Simulation summary

formula & space group & functional & volume per atom [Å3/atom] \\
\hline
LaTi$_2$ScO$_6$ & Cm & SevenNet-l3i5 (machine-learned potential) & 12.5 \\